Calculated properties

Ta at the C position in 4H-carborundum (4H polytype, quasi-cubic (k) C site, charge +1, Ta relaxed off the site, no free-carrier scattering, averaged over directions) was studied in PBEsol (partly with r²SCAN force constants) + T-matrix and Boltzmann transport (remark: the same calculation in r2SCAN missed its lab check on dopants that give free carriers; the defect's scattering is probably a little low; from a small supercell, whose images affect the defect strongly), where its defect density required to reduce the lattice thermal conductivity by 10% at 300 K equals 7.3e+17 cm⁻³ and its defect density required to reduce the lattice thermal conductivity by 50% at 300 K equals 1.6e+19 cm⁻³.